Mo₄S₆Se₄Ta (P3m1, #156); r2SCAN+rVV10; formation energy -0.7 eV per atom
O₆VW₂ (P4₂/mnm, #136); DFT (PBEsol); computed band gap 0.0 eV
MgScIr4 (F-43m); DFT (PBEsol); bulk modulus 226 GPa
Mg₄Se₂SnTe₃ (R3m, #160); PET-OMAD-S (machine-learned potential) (remark: without LO-TO splitting); highest zone-center phonon 282 cm⁻¹
TaCo2Ni (I-4m2), +3% shear strain between [100] and [001]; DFT (r2SCAN); density of states within about 0.2 eV of the Fermi level 0.503 states/eV per atom; mean Fermi velocity 3.754 10⁵ m/s; spin polarisation near the Fermi level -34.16 %; largest spin moment on one atom 1.415 μB; energy relative to the unstrained cell 5.050 meV/atom; shear stress 4.435 GPa
AlCo₃Ge₂Mo₂W (Pm, #6); HISS; density of states within about 0.2 eV of the Fermi level 0.496 states/eV per atom
AlBiSe (P2₁/m, #11); rev-vdW-DF2; formation energy -0.4 eV per atom
Ar (Fm-3m, #225), P = 4.5 GPa; HSE06+D3; computed band gap 10.9 eV; vs measured: Ar (solid) at ambient pressure: band gap 14.2 eV (direct)